With rev-vdW-DF2, we obtain for Si2Cl6 adsorbed on Ni/Si-terminated NiSi(111) precovered with 2.6 Si per nm² (1.16 nm² cell) (remark: this method missed its lab check on clean surfaces) an adsorption energy (negative values indicate binding) of -0.54 eV and a ΔΔE_ads vs. clean surface (positive = weaker binding) of 0.01 eV. With HSE06-D3//r2SCAN+rVV10, we obtain for MeOH adsorbed on chlorinated monoclinic HfO2(-111), with 2.3 terminal Cl and 6.9 bridging Cl per nm² (non-dissociative adsorption, θ = 0.76 nm⁻²) (remark: not checked against measurements) an E_ads (negative for stable adsorption) of -0.49 eV. With r2SCAN+rVV10, we obtain for atomic N adsorbed on fluorinated anatase TiO2(101), with 5.2 terminal F and 5.2 bridging F per nm² (coverage of 0.86 nm⁻²) (remark: not checked against measurements; a bond of the surface opens) an E_ads (negative for stable adsorption) of -1.03 eV and a ΔE_ads relative to ½ N₂(g) of 3.76 eV. Calculations on SiH2(NEt2)2 adsorbed on Si(111), with one CH3 on each top Si atom (non-dissociative adsorption, θ = 0.65 nm⁻²) with r2SCAN+rVV10 (remark: not checked against measurements) yield an E_ads (negative for stable adsorption) of -0.55 eV.